Simulation summary

* amorphous InGaZnO4 of low density (5.24 g/cm³), O atom (bonded to 2 In and 1 Zn; 1.68 Å from the defect) at interstitial H (charge -1; as a hydroxyl; nearest metals Ga at 2.5 Å, In at 2.6 Å, Zn at 2.8 Å, In at 3.0 Å and In at 3.1 Å): HSE06 on r2SCAN geometries (remark: such values missed their lab check; a learned potential made the glass; metals trap two of the electrons, and in HSE06 such forms are almost never as stable as charge +1) ¹⁷O NMR quadrupolar coupling parameter C_Q 3.45 MHz